According to r²SCAN, a Ga atom (with a share of the trapped electrons; neighbours O at 1.90 and 1.95 Å; H at 1.68 Å; nearest metal Ga at 2.47 Å; 1.2 Å from the defect) at an O vacancy with one H 2.4 Å away (charge -1; as H on metal; the missing O was bonded to 4 Ga; the metals nearest to the vacant site are Ga at 1.2 Å, Ga at 1.5 Å, Ga at 3.2 Å, Ga at 3.4 Å and Ga at 3.4 Å) in amorphous Ga₂O₃ (a-Ga₂O₃) (remark: such values missed their lab check; a learned potential made the glass; metals trap two of the electrons) has a quadrupole coupling C_Q of ⁷¹Ga of -25.6 MHz and a field-gradient asymmetry η of 0.81. According to HSE06 on r2SCAN geometries, a Ga atom (bonded to 5 O; 3.99 Å from the defect) at an O vacancy (charge +2; the missing O was bonded to 3 Ga; nearest metals Ga at 1.9 Å, Ga at 2.2 Å, Ga at 2.3 Å, Ga at 3.0 Å and Ga at 3.5 Å) in amorphous Ga-Zn-O with Ga:Zn = 5:1 (remark: such values missed their lab check; a learned potential made the glass) has a quadrupole coupling C_Q of ⁷¹Ga of -11.4 MHz. At the HSE06 on r2SCAN geometries level, a Ga atom (bonded to 4 O at 1.79 to 1.92 Å) in amorphous In-Ga-O with In:Ga = 1:5 (defect-free, melt-quenched sample 5) (remark: such values missed their lab check; a learned potential made the glass) shows a quadrupole coupling C_Q of ⁷¹Ga of 24.6 MHz. According to r²SCAN, a Ga atom (bonded to 4 O; 2.52 Å from the defect) at an O vacancy (charge +2; the missing O was bonded to 2 Ga and 1 Zn; nearest metals Ga at 2.3 Å, Ga at 2.5 Å, Ga at 2.6 Å, Zn at 3.1 Å and Ga at 3.4 Å) in amorphous Ga-Zn-O with Ga:Zn = 2:1 (remark: such values missed their lab check; a learned potential made the glass) has a quadrupole coupling C_Q of ⁷¹Ga of -11.3 MHz and a field-gradient asymmetry η of 0.80.